When interstitial Si in diamond cubic Si in Fd-3m (net spin 0 μB at charge 0 and 1 μB at charge -1) is calculated with HSE06 (remark: such energies were too low in their lab check), the vertical photoionisation energy for electron release from charge state -1 is 0.09 eV and the vertical emission energy for radiative hole capture at charge state -1 is 1.05 eV.

When gaseous GaH3(NHMe2) (name: (dimethylamine)trihydridogallium) is calculated with binary-encounter-Bethe (BEB) theory on G0W0 levels//ωB97X-D3(BJ) (remark: not checked against measurements), the electron-impact ionization rate constant (Maxwellian EEDF, T_e = 2 eV) is 3.5e-16 m³/s, the electron-impact ionization rate constant (Maxwellian EEDF, T_e = 3 eV) is 2.8e-15 m³/s, the electron-impact ionization rate constant (Maxwellian EEDF, T_e = 5 eV) is 1.8e-14 m³/s and the electron-impact ionization rate constant (Maxwellian EEDF, T_e = 10 eV) is 9e-14 m³/s.

When the ligand transfer F* + PCl3 → Cl* + PFCl2, which hands Cl to a top Si atom (originally bonded to 3 O and 1 F) on SiO₂(101) (α-cristobalite) with 4.9 F nm⁻² (1.63 nm² cell) is calculated with HSE06-D3(BJ)//r2SCAN+rVV10 (remark: not checked against measurements), the reactant adsorption energy before reaction (negative means binding) is -0.40 eV, the energy of the separated products relative to the separated reactants is 0.19 eV, the ΔE from separated reactants to adsorbed products, prior to desorption is -0.07 eV and the product desorption energy is 0.26 eV.

We ran HSE06 ΔSCF on r2SCAN geometries on Hf on Zr's site next to Nb on Zr's site in monoclinic ZrO2 in P21/c (charge +1, atom: Hf with 7 O at 2.05 to 2.24 Å, part of the defect) (remark: such values missed their lab check, which had only other elements; the frozen core may make Hf's shifts 10 to 20% too large) and found that its Hf 4f core-level binding energy shift relative to substitutional Hf on the Zr site in charge state 0 is 0.14 eV.

We ran ωB97M-V//ωB97X-D3(BJ) on the gas-phase dissociative electron attachment e⁻ + PtCp2 → PtCp + Cp⁻ (remark: not checked against measurements) and found that its thermodynamic threshold energy at 0 K is 1.71 eV.

When oxygen interstitial close to the amorphous Al₂O₃/amorphous SiO₂ interface (5.6 Å into the amorphous SiO2 from interface 1, bonded to 1 O + 1 Si at charge +1, bonded to 2 Si at charge -2) is calculated with HSE06 (remark: one site in one model), the total spin magnetic moment (q = +1) is 1 Bohr magnetons, the length of the shortest bond formed by the O atom, with O, in the +1 charge state is 1.308 angstrom, the IAO charge of the O atom, charge state +1 is -0.17 e and the Hirshfeld spin population of the most spin-polarized atom, O, charge state +1 is 0.47 Bohr magnetons.

When a shorted capacitor of polar (Pca21) HfO2 (111) between Ru(0001) electrodes (6 cation planes thick, hcp Ru strained to fit the film, abrupt single-domain model, polarization counted from cubic fluorite, with 1 O added for each outermost cation at its top interface, polarized toward the top interface, planes counted from the interface that the polarization points away from) is calculated with r2SCAN+rVV10 (remark: not checked against measurements), the DOS(E_F) of cation plane 1 is 0.082 per eV per cation, the DOS(E_F) of cation plane 2 is 0.0040 per eV per cation, the DOS(E_F) of cation plane 3 is 0.00018 per eV per cation, the DOS(E_F) of cation plane 4 is 6.6e-05 per eV per cation, the DOS(E_F) of cation plane 5 is 0.00083 per eV per cation and the DOS(E_F) of cation plane 6 is 0.016 per eV per cation.

We ran PBEsol (partly with r2SCAN force constants) + T-matrix and Boltzmann transport on Sr on Zn's site in wurtzite ZnO in P63mc (neutral, 1e20 defects/cm³, averaged over directions) (remark: the same calculation in r2SCAN missed its lab check) and found that its phonon thermal conductivity at room temperature with the defect's mass mismatch but unchanged force constants is 44.7 W/(m·K) and its lattice thermal conductivity κ_L at room temperature including only the force-constant perturbation of the defect is 30.9 W/(m·K).

We ran HSE06 on Si replacing Hf next to Mg replacing Hf in ordered Hf₀.₅Zr₀.₅O₂ in Pc, monoclinic (polar orthorhombic phase, Hf and Zr in alternate (001) planes, charge -1, spin 1/2, about C1 symmetry, nucleus: Hf with 7 O at 2.04 to 2.20 Å, 2.04 Å from the atom with the most spin) (remark: this charge is never the stable one; the isotropic part lacks core polarization) and found that its isotropic hyperfine coupling constant of ¹⁷⁷Hf is -26.3 MHz and its dipolar ¹⁷⁷Hf hyperfine coupling constant T (A∥ = a_iso + 2T) is 0.55 MHz.

When an O atom (neighbours Ga at 1.82 Å (which has 4 O), Ga at 1.93 Å (5 O), In at 2.19 Å (5 O), Zn at 2.31 Å (5 O); 2.58 Å from the defect) at an O vacancy (charge +2; the missing O was bonded to 2 In, 1 Ga and 1 Zn; nearest metals In at 2.3 Å, Zn at 2.3 Å, In at 2.9 Å, Ga at 2.9 Å and Ga at 3.4 Å) in amorphous In-Ga-Zn-O (In:Ga:Zn = 2:3:1) is calculated with r2SCAN ΔSCF (remark: not checked against measurements; a learned potential made the glass; without the cell's charged background, about 0.2 eV higher per unit of positive charge), the O 1s XPS binding energy shift vs. the mean over O atoms in the defect-free film is -0.04 eV.

We ran RPBE//rev-vdW-DF2 on the cleavage of CH₃ from Si(CH₃)₂(OC(CH₃)(CHC(CH₃)(O))) to form Si(CH₃)(OC(CH₃)(CHC(CH₃)(O))) on Cu(111) (reactant and both products adsorbed) and found that its intrinsic activation energy of the surface step, from the adsorbed reactant is 1.39 eV.

When a wurtzite Al₀.₈₆B₀.₁₄N(0001) capacitor with short-circuited Ir(111) electrodes (8 cation planes thick, ordered alloy with zigzag chains of the rarer cation, fcc Ir strained to fit the film, abrupt single-domain model, planes counted from the interface that the polarization points away from) is calculated with r2SCAN+rVV10 (remark: not checked against measurements), the out-of-plane polar offset Δz(cation–anion) at cation plane 1 is 0.49 angstrom, the out-of-plane polar offset Δz(cation–anion) at cation plane 2 is 0.55 angstrom, the out-of-plane polar offset Δz(cation–anion) at cation plane 3 is 0.55 angstrom, the out-of-plane polar offset Δz(cation–anion) at cation plane 4 is 0.55 angstrom, the out-of-plane polar offset Δz(cation–anion) at cation plane 5 is 0.55 angstrom and the out-of-plane polar offset Δz(cation–anion) at cation plane 6 is 0.55 angstrom.

We ran harmonic transition-state theory on rev-vdW-DF2 on the reaction Al(CH3CH(CH2)CH3)3* → Al(CH3CH(CH2)CH3)2* + CH3CH(CH2)CH3* on Al/Cu-terminated η2-CuAl(001) (axes b < c < a) (remark: this method missed its lab check on barriers) and found that its log10(k_rev/s⁻¹) at 300 °C, per site at unit coverages is 5.8 and its log10 γ at 300 °C, γ = reaction probability per gas-surface collision is 0.0.

When interstitial H in amorphous In-Ga-Zn oxide (In:Ga:Zn = 3:1:2) (168-atom sample no. 3) is calculated with r2SCAN + transition-state theory (remark: a learned potential made the glass; the activation energy is too high, to judge by measurements; corrected for the glass's own relaxation), the log10 of the defect diffusion coefficient in cm²/s for charge state +1 at 100 °C is -16.8, the log10 of the defect diffusion coefficient in cm²/s for charge state +1 at 200 °C is -13.8, the log10 of the defect diffusion coefficient in cm²/s for charge state +1 at 300 °C is -11.8 and the log10 of the defect diffusion coefficient in cm²/s for charge state +1 at 400 °C is -10.4.

We ran r2SCAN on a Zn atom (bonded to 3 O; to 4 O without the defect; 2.20 Å from the defect) at an O vacancy with one H 2.2 Å away (charge -1; as H on metal; the missing O was bonded to 1 In and 3 Zn; the metals nearest to the vacant site are Zn at 1.6 Å, In at 1.9 Å, Zn at 2.1 Å, Zn at 2.2 Å and Zn at 3.2 Å) in indium zinc oxide (amorphous, 1 In per 3 Zn) (remark: such values missed their lab check; a learned potential made the glass; the structure isn't a minimum in HSE06; it may ionize in a larger cell; metals trap two of the electrons, and in HSE06 such forms are almost never as stable as charge +1) and found that its C_Q(⁶⁷Zn) is 44.5 MHz and its η (EFG) is 0.75.

When TaO(OH)₂–OTaO(OH)₂ + H2O (aqueous Ta–O cleavage, Ta₂O₅ cluster model) (2 further explicit waters, in pure water, hydrolysis) is calculated with ωB97M-V/C-PCM//B3LYP-D4 (remark: this method missed its lab check; in ωB97M-V/SMD it lies below a neighboring minimum, so is no barrier from that side; includes the metal's uptake of water; the metal may hold too few waters; forms with a further bridge, which can be much lower, were left out), the activation free energy ΔG‡ for breaking the Ta-O bond at 25 °C (referenced to infinitely separated reactants) is -47.5 kJ/mol.